DD-PBE0 on HSE06 geometries predicts that the Pt_Si defect in beta-silicon nitride in P63/m (charge -3, spin 1/2, about C1 symmetry) has a sum of N atomic spin populations of 0.33 electrons, a sum of Pt atomic spin populations of 0.60 electrons and a sum of Si atomic spin populations of 0.07 electrons. PBEsol on HSE06 geometries predicts that the N_O-V_O associate in disilicon dinitride oxide in Cmc21 (charge 0, spin 1/2, about Cs symmetry) has a sum of N atomic spin populations of 0.96 electrons, a sum of O atomic spin populations of 0.02 electrons and a sum of Si atomic spin populations of 0.01 electrons. PBEsol on HSE06 geometries predicts that interstitial N in monoclinic ZrO2 in P21/c (charge -2, spin 1/2, about C1 symmetry) (remark: this charge is never the stable one) has a sum of N atomic spin populations of 0.66 electrons, a sum of O atomic spin populations of 0.33 electrons and a sum of Zr atomic spin populations of 0.01 electrons.